{"compound": "tetragonal Sr2AlNbO6", "space_group": "P4/mmm", "method": "DFT-PBE", "remark": "doubtful", "hole eff. mass (directional harmonic avg.) [m_e]": 1.259}
{"compound": "tetragonal Pb4C3Ge", "space_group": "P-4m2", "system": "(001) plane strained biaxially by +1.5%", "method": "revPBE+D3(BJ)", "cell volume per atom [Å³/atom]": 22.2}
{"compound": "rhombohedral K4PtPd", "space_group": "R-3m", "method": "PET-OMat-S (machine-learned potential)", "formation enthalpy [eV per atom]": 0.04}
{"compound": "Hf2Zr5N7", "space_group": "C2/m", "system": "C2/m order with 33% unlike pairs", "method": "PET-OMat-S (machine-learned potential)", "energy difference ΔE with respect to the C2/m arrangement having 38% dissimilar-atom pairs [meV/atom]": 3.202}
{"compound": "TaC", "space_group": "Fm-3m", "system": "on the lattice of VC", "method": "PET-OMat-S (machine-learned potential)", "incompressibility [GPa]": 801, "expt.": "unstrained TaC (rock salt, Fm-3m): bulk modulus 283 GPa (single crystal, from measured single-crystal elastic constants)"}
{"compound": "cubic Mn4SnN4", "space_group": "P-43m", "method": "PET-OMat-S (machine-learned potential)", "cell volume per atom [Å³/atom]": 13.2}
{"compound": "Cu3Au-type PtNi3", "system": "pressurized to 6 GPa", "method": "PET-OMat-S (machine-learned potential)", "cell volume per atom [Å³/atom]": 11.8}
{"compound": "HfZrSe4", "system": "two-dimensional structure, in-plane εxx = εyy = +3%", "method": "DFT-PBEsol", "theoretical minimum direct energy gap [eV]": 0.707}